Calculated properties

| Compound | Symmetry | Case | Theory | Remark | Result |
|---|---|---|---|---|---|
| iron zirconium bromide FeZrBr6 | C2/m | substitutional S on the Br site (site 2 of 2), substitution level 1/24 | TASK | - | net spin moment of the cell 1 μB |
| Al7P2As3Sb2 | R3m | substitutional C on the P site (site 2 of 2), substitution level 1/8 | LDA | doubtful | net spin moment of the cell 0.000 μB; largest spin moment on one atom 0.000 μB |
| platinum nickel oxide PtNi3O6 | R3 | substitutional Pd on the Ni site (site 3 of 3), substitution level 1/12 | AK13 | - | net spin moment of the cell 0.002 μB; largest spin moment on one atom 1.609 μB |
| Au | Im-3m | Co substituting for Au, 1 in 32 | GGA-PBEsol | doubtful | net spin moment of the cell 1.772 μB |